Computed values

We ran DFT-r2SCAN on germanium on the selenium site (Ge_Se) in PdSe (palladium selenide) [P4_2/m] (substitution level 1/16) and found that its average DOS within approximately ±0.4 eV of the Fermi level is 0.290 states/eV per atom. When a (10-11)-oriented surface of Y2Se3 (yttrium selenide) [R-3c] (8.8-Å-thick slab) is calculated with DFT-HSE06, the nearest-neighbor distance averaged over all atoms is 2.807 Å, the z_max − z_min of the slab's atomic positions is 6.210 Å and the shortest interatomic distance d_min is 2.757 Å. We ran DFT-PBEsol on a neutral missing phosphorus atom (V_P) (site 3 of 4) in Al4P3As [Amm2] (32-atom simulation cell) (remark: doubtful: the k-mesh, or the interpolation on it, may be too coarse) and found that its computed widest band gap in the vicinity of the Fermi level is 0.650 eV. We ran r²SCAN+D3(BJ) on Cu substituting for Au in Be12Au [I4/mmm] (1 in 4) and found that its substitution energy is 0.29 eV. When InAlTe3 (indium aluminum telluride) [P2_1/c] is calculated with PBEsol+D3(BJ), the hole effective mass mh* harmonically averaged over directions is 0.679 m0. We ran DFT-HSE06 on the (010) surface of Ag3Zn3Ga2 [C2/m] (8.5 Å film) and found that its computed energy band gap is 0.00 eV. We ran DFT-HSE06 on a (110)-oriented surface of Ti-Ag-Zn-In compound TiAgZnIn [P4mm] (4.2-Å-thick slab) and found that its average DOS within approximately ±0.2 eV of the Fermi level is 0.704 states/eV per atom. When the (001) surface of VNbO4 [C2/m] (12.5 Å film) is calculated with HISS, the highest spin magnetic moment among all atomic sites is 1.627 μ_B. When germanium on the magnesium site (Ge_Mg) in zinc-blende MgSe [F-43m] (substitution level 1/27) is calculated with DFT-r2SCAN, the cell length a is 5.962 Å, the mean dopant-site bond length (CN = 4) is 2.707 Å and the per-atom volume change ΔV/V0 is 0.737 %. We ran DFT-HSE06 on La2ZnIrO6 (lanthanum zinc iridium oxide) [P2_1/c] and found that its net magnetization is 0.10 μB/atom. When the (110) surface of MgPtNiAl [F-43m] (17.0 Å film) is calculated with DFT (LDA), the average DOS within approximately ±0.2 eV of the Fermi level is 0.503 states/eV per atom. When the Ti-Zn-Ga compound Ti3Zn2Ga [P4/mmm] is calculated with SevenNet-l3i5 (machine-learned potential) (remark: without LO-TO splitting), the highest-frequency Γ mode without LO–TO splitting is 264 cm-1. When a neutral Pt vacancy (4-fold site) in LaPt4Zn2Al [R-3m] (32-atom cell, from the pure elements) is calculated with DFT-PBEsol, the ΔEf is 1.09 eV. When a neutral Rh-on-Pd antisite in RuRh6Pd [P4/mmm] (32-atom cell) is calculated with DFT-r2SCAN, the avg. 1NN radial relaxation around the defect (+ outward, − inward) is -0.021 Å and the max. displacement of host atoms is 0.028 Å. We ran DFT-PBEsol on the Ti-Au-Ga compound TiAuGa2 [P4/mmm] and found that its average DOS within approximately ±0.4 eV of the Fermi level is 0.472 states/eV per atom. We ran HSEsol on the (100) surface of MoIr2 [Pnma] (7.1 Å film) and found that its work function Φ is 5.06 eV. When a (110)-oriented surface of Pd-Au compound PdAu8 [I4/mmm] (6.1-Å-thick slab) is calculated with DFT-HSE06 (remark: doubtful: it includes the strain energy of another functional's geometry), the surface energy γ is 0.99 J/m². When the Ta-Nb-Mo compound TaNb5Mo6 [C2/m] is calculated with DFT-r2SCAN, the cell length a is 7.885 Å, the lattice parameter b is 13.64 Å and the c-axis lattice parameter is 4.557 Å. When the Pt-Au-Cu compound Pt2Au2Cu3 [P-1] is calculated with vdW-DF3-opt1, the average DOS within approximately ±0.2 eV of the Fermi level is 0.392 states/eV per atom. When the Co-Pt-Ni compound CoPt3Ni3 [Imm2] is calculated with HISS, the average DOS within approximately ±0.4 eV of the Fermi level is 0.297 states/eV per atom, the spin polarisation of the electronic states near the Fermi level is -23.50 % and the highest spin magnetic moment among all atomic sites is 2.419 μ_B. When a (100)-oriented surface of BiInSe3 (bismuth indium selenide) [Pnma] (4.9-Å-thick slab) is calculated with HISS, the IP is 6.21 eV. When Sn substituting for Al in BaLaAlS4 [P21/m] (1 in 4) is calculated with DFT-HSE06, the computed widest band gap in the vicinity of the Fermi level is 1.644 eV, the computed energy separation between the highest filled and lowest empty states is 0.682 eV, the net magnetic moment of the simulation cell (spin only) is 1 μ_B and the highest spin magnetic moment among all atomic sites is 0.178 μ_B. When vanadium on the niobium site in FeNbGe2 (iron niobium germanide) [P4/nmm] (substitution level 1/8) is calculated with PBEsol+DMFT, the maximum dynamically screened moment of a d shell in the paramagnetic state is 1.937 μ_B and the maximum equal-time d-shell moment is 2.396 μ_B. When O substituting for N (6-fold site) in Mg3MnN3 [Cmcm] (1 in 12) is calculated with DFT-PBEsol, the substitution energy is -2.12 eV.